Simulation summary

compound  case  functional  remark  result
SiN(CH3)2 adsorbed on Ru/Si-terminated CsCl-type RuSi(110) precovered with 14.4 Si per nm²  surface cell area 0.97 nm²  rev-vdW-DF2  the surface itself rearranges  shortest bond from adsorbate Si to surface Si 2.29 Å; C-N bond length within the adsorbate 1.46 Å; N-Si bond length within the adsorbate 1.73 Å
SiH2Cl on Si-terminated TaSi2(10-12) with 6.5 I atoms per nm² preadsorbed  surface cell area 1.53 nm²  rev-vdW-DF2  an adsorbed state may be short-lived; the search may have missed a lower arrangement of the layer  shortest bond from adsorbate Si to surface Si 2.27 Å; shortest bond from adsorbate Si to surface Ta 3.06 Å; shortest bond from adsorbate H to surface Ta 1.97 Å; longest Si-H bond length within the adsorbate 1.60 Å; Si-Cl bond length within the adsorbate 2.09 Å
SiHI2 adsorbed on the Si-terminated NbSi2(10-12) surface precovered with 13.7 Si atoms/nm²  surface cell area 1.53 nm²  rev-vdW-DF2  the layer has a lower arrangement that the search missed  shortest bond from adsorbate Si to surface Si 2.35 Å; longest I-Si bond length within the adsorbate 2.50 Å; Si-H bond length within the adsorbate 1.50 Å